First-principles data

When an O atom (bonded to 3 In and 1 Zn; 3.47 Å from the defect) at interstitial H (charge +1; as a hydroxyl; nearest metals Zn at 2.5 Å, In at 2.6 Å, Ga at 2.9 Å, Zn at 2.9 Å and Zn at 3.1 Å) in amorphous InGaZnO$_4$ cooled from the melt at 3 K/ps is calculated with LAK on r2SCAN geometries (remark: such values missed their lab check; a learned potential made the glass; includes a lasting rearrangement of the glass), the C_Q(¹⁷O) is -2.97 MHz.